monoclinic Cd2Hg3Se2Te3 [No. 8]; DFT-PBEsol; computed ε(lowest unoccupied) − ε(highest occupied) 0.000 eV
triclinic In7P5Sb2 [No. 1], neutral vacancy on the phosphorus sublattice (VP) (site 4 of 5), 28-atom cell; PBEsol+D3; computed ε(lowest unoccupied) − ε(highest occupied) 0.000 eV
monoclinic As4Ga3In4Sb3 [No. 8], neutral vacancy on the antimony sublattice (VSb) (site 2 of 3), 42-atom cell; DFT-r2SCAN; computed ε(lowest unoccupied) − ε(highest occupied) 0.000 eV
NbCoCuIn [F-43m], Ru substituting for Co, 1 in 8; DFT-HSE06; computed ε(lowest unoccupied) − ε(highest occupied) 0.000 eV